monoclinic CuMnOSe (space group Pc); r2SCAN+rVV10 (remark: the magnetic order is undecided); magnetization M 0.37 μB per atom
cubic Sc$_{4}$FeRh$_{3}$ (space group Im$\bar{3}$m); r2SCAN (remark: the magnetic order is undecided); magnetization M 0.00 μB per atom
cubic Mn$_{3}$SnB (space group Pm$\bar{3}$m); r2SCAN; magnetization M 2.05 μB per atom
hexagonal MnFe$_{6}$ (space group P$\bar{6}$m2); r2SCAN; magnetization M 2.73 μB per atom
La2Sc3Ni5 (space group P21/m); r2SCAN; magnetization M 0.00 μB per atom
monoclinic Sr$_{2}$MoO$_{5}$ (space group C2/m); r2SCAN; magnetization M 0.00 μB per atom
orthorhombic CrIr$_{2}$O$_{7}$ (space group Cmc2$_{1}$); r2SCAN+rVV10 (remark: the magnetic order is undecided); magnetization M 0.03 μB per atom
rhombohedral lanthanum chromium oxide; r2SCAN+U; magnetization M 0.00 μB per atom
NiVO2 (space group R-3m); r2SCAN+U; magnetization M 0.00 μB per atom
orthorhombic Zr$_{2}$SiN$_{4}$ (space group P2$_{1}$2$_{1}$2$_{1}$); r2SCAN; magnetization M 0.00 μB per atom
Co(CO3)F (space group P2/c); r2SCAN+U+rVV10; magnetization M 0.00 μB per atom
TiP2Se6 (space group R3); r2SCANh; magnetization M 0.00 μB per atom
triclinic TiGeMoO$_{6}$ (space group P$\bar{1}$); HSE06; magnetization M 0.00 μB per atom
orthorhombic KLaRe$_{2}$O$_{6}$ (space group Pmn2$_{1}$); HSE06; magnetization M 0.00 μB per atom
tetragonal Ba$_{2}$V$_{5}$As$_{5}$ (space group I4/m); PBEsol; magnetization M 0.00 μB per atom
orthorhombic BaFeTe$_{3}$ (space group Cmcm); r2SCAN; magnetization M 0.00 μB per atom
tetragonal Y$_{2}$HfSi (space group P4/mbm); r2SCAN; magnetization M 0.06 μB per atom
orthorhombic FeGa$_{2}$Sn (space group Pnma); r2SCAN; magnetization M 0.42 μB per atom
MgBeW2N4 (space group R3m); r2SCAN; magnetization M 0.00 μB per atom
trigonal Y$_{6}$Co$_{13}$Cu$_{5}$ (space group P$\bar{3}$m1); r2SCAN (remark: the magnetic order is undecided); magnetization M 0.66 μB per atom
Li9ZnFe10Se12S8 (space group I-4); r2SCAN+U+rVV10; magnetization M 0.03 μB per atom
tetragonal NaCaCuCl$_{4}$ (space group P4$_{1}$22); r2SCAN; magnetization M 0.00 μB per atom
Cu2Se (space group C2/m); r2SCAN+rVV10; magnetization M 0.00 μB per atom
rhombohedral MnMoN$_{2}$ (space group R3m); r2SCAN; magnetization M 0.00 μB per atom
orthorhombic YNi$_{2}$Au$_{3}$ (space group Pca2$_{1}$); r2SCAN; magnetization M 0.00 μB per atom
cubic Sc$_{16}$ZnGa$_{7}$Al$_{8}$ (space group Fm$\bar{3}$m); r2SCAN; magnetization M 0.00 μB per atom
SnMoO4 (space group P213); r2SCAN+rVV10; magnetization M 0.00 μB per atom
tetragonal MgNiZrO$_{4}$ (space group P4/nmm); r2SCAN+U; magnetization M 0.00 μB per atom
triclinic Ba$_{3}$Si$_{2}$B$_{6}$O$_{16}$ (space group P$\bar{1}$); r2SCAN; magnetization M 0.00 μB per atom
rhombohedral ScZr$_{2}$NbFe$_{8}$ (space group R3m); r2SCAN+rVV10; magnetization M 1.19 μB per atom
orthorhombic ReFeNi$_{2}$ (space group Pmmn); r2SCAN (remark: the magnetic order is undecided); magnetization M 0.97 μB per atom
Ti8Cr4InSn3 (space group P-43m); r2SCAN; magnetization M 0.06 μB per atom